Calculated properties

GeSnSSe (Cm) by SevenNet-0 (machine-learned potential) (remark: doubtful: it relaxed to a cell whose proportions differ from the given one's by over 8%) => volume 26 Å³ per atom